DFT results

PET-MAD-S 1.6 (machine-learned potential) predicts that MoPt₄ (I4/m) has a C44 of 133.4 GPa, a ν_VRH of 0.307, a longitudinal wave velocity of the polycrystalline aggregate of 4.520 km s⁻¹, a transverse sound velocity vt of the polycrystalline aggregate of 2.384 km s⁻¹ and a Debye characteristic temperature from elastic data of 320.2 K.
SevenNet-0 (machine-learned potential) predicts that TiNiCuAl (P3̄m1) has a C44 of 24.72 GPa, a ν_VRH of 0.396, a longitudinal wave velocity of the polycrystalline aggregate of 5.737 km s⁻¹, a transverse sound velocity vt of the polycrystalline aggregate of 2.382 km s⁻¹ and a Debye characteristic temperature from elastic data of 334.7 K.
MACE-MPA-0 (machine-learned potential) predicts that Sc₃PtGa₅ (P6̄2m) has a C44 of 67.66 GPa, a ν_VRH of 0.276, a longitudinal wave velocity of the polycrystalline aggregate of 4.832 km s⁻¹, a transverse sound velocity vt of the polycrystalline aggregate of 2.688 km s⁻¹ and a Debye characteristic temperature from elastic data of 340.9 K.
MACE-MPA-0 (machine-learned potential) gives HgMn₆Se₇ (I4̄m2) a C44 of 16.79 GPa, a ν_VRH of 0.356, a longitudinal wave velocity of the polycrystalline aggregate of 3.488 km s⁻¹, a transverse sound velocity vt of the polycrystalline aggregate of 1.647 km s⁻¹ and a Debye characteristic temperature from elastic data of 183.3 K.
PET-OMat-S (machine-learned potential) predicts that RhNi₃Ag₄ (R3m) has a C44 of 37.14 GPa, a ν_VRH of 0.344, a longitudinal wave velocity of the polycrystalline aggregate of 4.438 km s⁻¹, a transverse sound velocity vt of the polycrystalline aggregate of 2.166 km s⁻¹ and a Debye characteristic temperature from elastic data of 296.0 K.
PET-OMAD-S (machine-learned potential) predicts that IrRhGa4 (P4/mmm) has a C44 of 25.28 GPa, a ν_VRH of 0.406, a longitudinal wave velocity of the polycrystalline aggregate of 4.090 km s⁻¹, a transverse sound velocity vt of the polycrystalline aggregate of 1.625 km s⁻¹ and a Debye characteristic temperature from elastic data of 214.2 K.
DFT-r2SCAN gives TaFe4Zn (F-43m) a C44 of 111.4 GPa, a maximum atom-resolved spin moment of 2.219 μB, a ν_VRH of 0.264, a longitudinal wave velocity of the polycrystalline aggregate of 5.436 km s⁻¹, a transverse sound velocity vt of the polycrystalline aggregate of 3.077 km s⁻¹ and a Debye characteristic temperature from elastic data of 436.4 K.
MACE-MPA-0 (machine-learned potential) gives Rb₂LiCrH₆ (P3̄m1) a C44 of 2.91 GPa, a ν_VRH of 0.289, a longitudinal wave velocity of the polycrystalline aggregate of 3.314 km s⁻¹, a transverse sound velocity vt of the polycrystalline aggregate of 1.805 km s⁻¹ and a Debye characteristic temperature from elastic data of 241.9 K.